How well do first-principles methods describe Rb2SbBr6 (Fm-3m)?

Lattice constant a. Calculations give 10.62 Å with GGA-PBEsol. In the lab it is 10.67 Å (K2PtCl6 type).